Calculated properties

Calculations on Fe migration by the interstitial mechanism in rutile SnO2 (P42/mnm) (path: the lowest for long-range travel along one line, charge +3) with r²SCAN (remark: the supercell may bias an open shell's anisotropy; not checked against measurements) yield a diffusion barrier at -1.5% volume change under isotropic (hydrostatic) strain of 0.224 eV, a diffusion barrier at +1.5% volume change under isotropic (hydrostatic) strain of 0.152 eV, a migration energy at -2% biaxial strain in the (001) plane of 0.246 eV, a migration energy at +2% biaxial strain in the (001) plane of 0.129 eV, an E_m under [100] uniaxial stress at -1% strain (most favourable orientation) of 0.262 eV and an E_m under [100] uniaxial stress at +1% strain (most favourable orientation) of 0.251 eV.